NbFeCo (Cmcm, no. 63) / DFT (r2SCAN) / density 8.51 g/cm³ / energy above competing phases 84 meV/atom / cohesive energy 5.34 eV/atom / states at Fermi level 0.96 per eV per atom